Task: estimate the HSE06 result for p-type carriers in yttrium oxytungstate (Y2WO6) (space group P212121) (remark: The holes are so heavy that they may hop rather than move in bands, which the calculation assumes).
Answer: Seebeck coefficient at 600 K (doping 1e+18 per cm³) 772 μV/K, Seebeck coefficient at 600 K (doping 1e+19 per cm³) 574 μV/K, Seebeck coefficient at 600 K (doping 1e+20 per cm³) 376 μV/K and Seebeck coefficient at 600 K (doping 1e+21 per cm³) 186 μV/K

Q: What does HSE06 with spin–orbit coupling give for electrons in BaAl2Ti2O8 (space group P-3) (remark: The electrons are so heavy that they may hop rather than move in bands, which the calculation assumes)?
A: The Seebeck coefficient at 600 K (doping 1e+18 per cm³) is -853 μV/K, the Seebeck coefficient at 600 K (doping 1e+19 per cm³) is -654 μV/K, the Seebeck coefficient at 600 K (doping 1e+20 per cm³) is -456 μV/K and the Seebeck coefficient at 600 K (doping 1e+21 per cm³) is -257 μV/K.

Task: estimate the HSE06 with spin–orbit coupling result for p-type carriers in SrSnP (space group P4/nmm).
Answer: Seebeck coefficient at 600 K (doping 1e+18 per cm³) -4 μV/K and Seebeck coefficient at 600 K (doping 1e+19 per cm³) -4 μV/K

Task: estimate the r2SCAN with spin–orbit coupling result for p-type carriers in Bi4GeTe7 (space group P-3m1) (remark: The undoped crystal's own electrons and holes change the coefficient by 10 μV/K or more up to 10¹⁹ per cm³ at 300 K, up to 10²⁰ at 600 K and up to 10²⁰ at 900 K, and the second set's often at heavier doping and lower temperature too. Those values hang on the gap, and on giving electrons and holes the same relaxation time. r2SCAN can close a real gap. HSE06 gives these bands a gap of 0.01 eV).
Answer: Seebeck coefficient at 600 K (doping 1e+18 per cm³) 34 μV/K